wurtzite GaN, Mn dopant on a Ga site paired with an O dopant on a N site, charge 0, spin 5/2, about Cs symmetry, nucleus: Ga with 4 N at 1.91 to 1.97 Å, 3.19 Å from the atom with the most spin, mean of 2 alike / DD-PBE0 on HSE06 geometries / quadrupole coupling eQVzz/h of ⁶⁹Ga: -8.30 MHz / net spin on the atom (in its Voronoi cell): 0.008 electrons
beta-Ga₂O₃ (C2/m), C dopant on an O site paired with a Mg dopant on a Ga site, charge +2, spin 1/2, on the O site with 3 Ga at a mean 1.91 Å and the Ga site with 6 O at a mean 2.00 Å, about C1 symmetry, nucleus: Ga with 5 O at 1.88 to 2.05 Å, 2.49 Å from the atom with the most spin / PBEsol on HSE06 geometries / quadrupole coupling eQVzz/h of ⁶⁹Ga: 24.7 MHz / net spin on the atom (in its Voronoi cell): 0.033 electrons